Within r2SCAN+rVV10, Ba3Ga2As4 (space group C2/m) is found to have an elastic constant (C46) of 1.8 GPa.

Er2Os3Ga10 (space group P4/mbm) was studied in r²SCAN, where its elastic constant (C11) equals 264 GPa, its elastic constant (C12) equals 69.9 GPa, its elastic constant (C13) equals 101 GPa, its elastic constant (C33) equals 217 GPa, its elastic constant (C44) equals 103 GPa and its elastic constant (C66) equals 80.2 GPa.

monoclinic La6N5S (space group C2/m, monoclinic) was studied in r²SCAN, where its elastic constant (C46) equals 7.1 GPa.

cubic Na3AgIn2 (space group Fd-3m, cubic) was studied in r²SCAN, where its elastic constant (C11) equals 41.4 GPa, its elastic constant (C12) equals 16.2 GPa and its elastic constant (C44) equals 13.4 GPa.

Within r²SCAN, tetragonal CaNi2Ge2 (space group I4/mmm, tetragonal) is found to have an elastic constant (C11) of 177 GPa, an elastic constant (C12) of 40.0 GPa, an elastic constant (C13) of 73.3 GPa, an elastic constant (C33) of 150 GPa, an elastic constant (C44) of 48.5 GPa and an elastic constant (C66) of 31.0 GPa.

orthorhombic HfTi2Se (space group Cmcm, orthorhombic) was studied in r²SCAN, where its elastic constant (C11) equals 225 GPa, its elastic constant (C12) equals 77.8 GPa, its elastic constant (C13) equals 108 GPa, its elastic constant (C22) equals 269 GPa, its elastic constant (C23) equals 88.7 GPa and its elastic constant (C33) equals 206 GPa.

monoclinic BeSiAsP (space group Cc, monoclinic) was studied in r²SCAN, where its elastic constant (C11) equals 192 GPa, its elastic constant (C12) equals 24.3 GPa, its elastic constant (C13) equals 57.1 GPa, its elastic constant (C22) equals 192 GPa, its elastic constant (C23) equals 57.1 GPa and its elastic constant (C33) equals 164 GPa.

Rb2Ni(SeO4)2·6H2O (space group P21/c) was studied in r2SCAN+U, where its elastic constant (C11) equals 37.4 GPa, its elastic constant (C12) equals 19.4 GPa, its elastic constant (C13) equals 23.3 GPa, its elastic constant (C22) equals 45.1 GPa, its elastic constant (C23) equals 15.8 GPa and its elastic constant (C33) equals 44.7 GPa.

monoclinic BaBSe3 (space group C2/m, monoclinic) was studied in r2SCAN+rVV10, where its elastic constant (C11) equals 49.2 GPa, its elastic constant (C12) equals 13.2 GPa, its elastic constant (C13) equals 15.9 GPa, its elastic constant (C22) equals 86.1 GPa, its elastic constant (C23) equals 21.6 GPa and its elastic constant (C33) equals 20.5 GPa.

Within r²SCAN, Na2SbB3O8 (space group P21/c) is found to have an elastic constant (C46) of 11.5 GPa.

triclinic C12H12BIN8Pb (space group P-1, triclinic) was studied in r2SCAN+rVV10, where its elastic constant (C44) equals 4.6 GPa, its elastic constant (C55) equals 1.6 GPa, its elastic constant (C66) equals 11.3 GPa, its elastic constant (C14) equals 1.0 GPa, its elastic constant (C15) equals 0.3 GPa and its elastic constant (C16) equals 1.7 GPa.

Within r²SCAN, monoclinic Sr2Cu2HfS5 (space group C2/m, monoclinic) is found to have an elastic constant (C11) of 98.2 GPa, an elastic constant (C12) of 39.8 GPa, an elastic constant (C13) of 48.9 GPa, an elastic constant (C22) of 149 GPa, an elastic constant (C23) of 30.4 GPa and an elastic constant (C33) of 88.9 GPa.